Formula	Symmetry	System	Theory	Remark	Result
monoclinic HfO2	P21/c, No. 14	copper at the hafnium position, spin state with total moment 1 μB for defect charge 0 and 2 μB for defect charge -1, metastable form of the defect at charge 0	HISS + one-dimensional multiphonon theory with HSE06 coupling	the same atoms are lower as another defect; may be a broken-symmetry spin state; the spin is unsure; the host also self-traps holes; other routes probably dominate; such values missed their lab check badly, and real capture can be far faster	direct multiphonon capture cross-section at 300 K (hole capture at charge -1) 2.8e-15 cm²
Si	-	substitutional tantalum atom, total magnetic moment 1 μB for q = 0 and 2 μB for q = -1	HSE06 + one-dimensional multiphonon theory	other routes probably dominate; such values missed their lab check badly, and real capture can be far faster	direct multiphonon capture cross-section at 300 K (electron capture at charge 0) 4.3e-21 cm²; direct multiphonon capture cross-section at 150 K (electron capture at charge 0) 2.9e-22 cm²; direct multiphonon capture cross-section at 450 K (electron capture at charge 0) 3.7e-20 cm²; direct multiphonon capture coefficient at 300 K (electron capture at charge 0) 9e-14 cm³/s; activation energy of the capture cross-section near 300 K (electron capture at charge 0) 0.13 eV